{"formula": "perovskite CaTiO3 with 1 Zn for Ti and 2 Nb for Ti in 8 formula units", "case": "lowest arrangement found, stress-free, space group P1, pseudocubic axes a ≤ b ≤ c, single domain at 0 K and fixed strain", "xc": "LDA", "remark": "the same calculation in r2SCAN+rVV10 missed its lab check; the cell is polar, so this may be a frozen ferroelectric's response; r2SCAN+rVV10 overestimates undoped CaTiO3's permittivity", "εr along b between E = −1 and +1 MV/cm": 114, "induced polarisation along the b axis at 1 MV/cm, in the stiffer sense [μC/cm2]": 9.79, "energy-storage density W at E = 1 MV/cm (E ∥ b, stiffer polarity) [J/cm³]": 4.03, "induced dipole moment per unit volume at 1 MV/cm along the dielectrically softer sense of b [μC/cm2]": 10.24, "dielectric energy density at 1 MV/cm applied in the more easily polarised sense of the b axis [J/cm³]": 4.38}
{"formula": "KTaO3 (perovskite)", "case": "(110) film at -2% biaxial strain, space group Cmmm, pseudocubic axes a ≤ b, single domain at 0 K and fixed strain", "xc": "LDA", "remark": "the same calculation in r2SCAN+rVV10 missed its lab check; functionals disagree on whether it's polar; the soft mode is very sensitive to the pseudopotentials", "out-of-plane differential permittivity averaged over fields from −1 to +1 MV/cm": 204, "out-of-plane ΔP at 1 MV/cm [μC/cm2]": 18.00, "out-of-plane Wst at 1 MV/cm [J/cm³]": 5.57}
{"formula": "Zr-site co-substituted BaZrO3 perovskite (1 Mg + 2 Ta, 8-f.u. cell)", "case": "lowest-energy arrangement among those sampled, no residual stress, space group P4/mmm, pseudocubic axes a ≤ b ≤ c, single domain, 0 K, constant-strain conditions", "xc": "r2SCAN+rVV10 with PBEsol's Born charges and ε∞", "remark": "not checked against measurements; its symmetry isn't settled", "dielectric constant along c between fields of ±1 MV/cm": 48.2, "induced polarization ΔPc (E ∥ c, 1 MV/cm) [μC/cm2]": 4.18, "stored energy density U under an electric field of 1 MV/cm along c [J/cm³]": 2.06}
{"formula": "perovskite-type SrTiO3 in which barium replaces 4 of the strontium atoms in 8 formula units", "case": "one quasi-random cell, (110) film at 0% biaxial strain, space group Cc, pseudocubic axes a ≤ b, single domain at 0 K and fixed strain", "xc": "LDA", "remark": "the same calculation in r2SCAN+rVV10 missed its lab check; for one orientation of the dopants; seems to include a switch that may be irreversible; the cell is polar, so this may be a frozen ferroelectric's response; omits the quantum motion that keeps real SrTiO3 non-polar", "out-of-plane differential permittivity averaged over fields from −1 to +1 MV/cm": 293, "out-of-plane polarization change ΔP⊥ under a field of 1 MV/cm applied in the stiffer sense [μC/cm2]": 9.48, "out-of-plane energy storage density at 1 MV/cm (stiffer polarity) [J/cm³]": 4.08}
{"formula": "Ruddlesden-Popper phase Ba5Sn4O13", "case": "zero-stress geometry, space group I4/mmm, axes from the ideal Ruddlesden-Popper cell, a ≤ b, one domain, T = 0 K, clamped lattice", "xc": "PBEsol", "remark": "not checked against measurements; its symmetry isn't settled", "εr along b between E = −1 and +1 MV/cm": 22.2, "P_ind along b at 1 MV/cm [μC/cm2]": 1.88, "b-axis energy storage density (ESD) at 1 MV/cm [J/cm³]": 0.94}
{"formula": "rutile TiO2 with 1 Pb for Ti and 2 interstitial H in 16 formula units", "case": "lowest arrangement found, stress-free, space group P1, the ideal rutile cell's axes a ≤ b, single domain at 0 K and fixed strain", "xc": "PBEsol", "remark": "the same calculation in r2SCAN+rVV10 missed its lab check; the rutile cell can't hold a distortion that may lower it; the cell is polar, so this may be a frozen ferroelectric's response; the gap is narrow, which makes responses unsure; undoped rutile TiO2 comes out much too soft", "dielectric constant along c between fields of ±1 MV/cm": 193, "change in c-axis polarization on applying 1 MV/cm along c with the stiffer polarity [μC/cm2]": 13.61, "stored energy density at 1 MV/cm along c (stiffer field polarity) [J/cm³]": 6.27, "field-induced polarization at 1 MV/cm along c (softer field polarity) [μC/cm2]": 20.34, "capacitive energy density at a c-axis field of 1 MV/cm (dielectrically softer polarity) [J/cm³]": 10.33}